Simulation summary

When Ba2Ca13Pt6In3 (C2/m) is calculated with r2SCAN meta-GGA, the specific surface energy of the easiest face in its most favourable termination is 0.44 J m-2 and the WF of the most easily formed facet in its most stable termination is 2.01 eV.

We ran r2SCAN meta-GGA on BaPt3Sb2 (P-3m1, No. 164) and found that its specific surface energy of the easiest face in its most favourable termination is 0.57 J m-2 and its WF of the most easily formed facet in its most stable termination is 4.48 eV.